Calculated properties

DD-PBE0 on HSE06 geometries predicts that a Sc–Mg defect pair (Sc_Al–Mg_Al) in wurtzite AlN (space group P6_3mc, No. 186) (charge 0, spin 1/2, about Cs symmetry, nucleus: N with 3 Al at 1.90 to 1.91 Å and 1 Mg at 2.21 Å, with the most spin) has an isotropic hyperfine parameter A_iso of ¹⁴N of 16.0 MHz, a nitrogen-14 anisotropic hyperfine parameter (A∥ − a)/2 of 30.6 MHz, an e²Qq/h (¹⁴N) of 5.01 MHz and a spin-up minus spin-down electron count in the atom's Voronoi cell of 0.641 electrons.

PBEsol on HSE06 geometries gives Pt substituting for Ga (Pt_Ga) in wurtzite GaN (space group P6_3mc, No. 186) (charge -1, spin 1, about C3v symmetry, nucleus: N with 4 Ga at 1.93 to 1.96 Å, 4.96 Å from the atom with the most spin, mean of 6 alike) an isotropic hyperfine parameter A_iso of ¹⁴N of 2.60 MHz, a nitrogen-14 anisotropic hyperfine parameter (A∥ − a)/2 of 0.33 MHz, an e²Qq/h (¹⁴N) of -0.12 MHz and a spin-up minus spin-down electron count in the atom's Voronoi cell of 0.013 electrons.